Calculated properties

We ran DFT-r2SCAN on a Zn atom (bonded to 4 O; to 5 O without the defect; 2.38 Å from the defect) at an O vacancy (charge +2; the missing O was bonded to 1 In, 1 Ga and 2 Zn; nearest metals In at 2.3 Å, Zn at 2.4 Å, Zn at 2.5 Å, Ga at 2.8 Å and Zn at 3.4 Å) in low-density amorphous structure of InGaZnO4 at 5.24 grams per cubic centimetre (remark: such values missed their lab check; a learned potential made the glass) and found that its ⁶⁷Zn NQCC (C_Q) is 10.6 MHz and its quadrupolar asymmetry is 0.41.